DFT results

Q: What does PBE give for Sc2PbSnO6 in Pmn2_1, No. 31?
A: The heat of formation is -2.39 eV/atom.

Task: estimate the PET-MAD-S 1.6 (machine-learned potential) result for VPdGe in P4/nmm, No. 129.
Answer: heat of formation -0.33 eV/atom

Q: What does PBE give for YTiO3 in Pm-3m, No. 221?
A: The heat of formation is -2.98 eV/atom.

Task: estimate the SevenNet-0 (machine-learned potential) result for WMoN2 in P-3m1, No. 164.
Answer: heat of formation -0.37 eV/atom